oxygen interstitial near the heterointerface of an amorphous Al2O3 film on amorphous InGa3Zn2O8, 0.8 Å deep in a-InGa3Zn2O8 from interface 1, 1 O + 1 Zn bonded in charge state +1, 1 Al + 1 Ga + 1 Zn bonded in charge state -2 by r²SCAN (remark: one site in one model; shallow levels aren't counted; includes a wider rearrangement of the stack; the defect moves or rebonds away from this site; its depth differs with its charge) => lowest-formation-energy charge state with the Fermi level at the valence band edge of amorphous InGa3Zn2O8 1 e, q at EF = E_CBM of amorphous InGa3Zn2O8 -2 e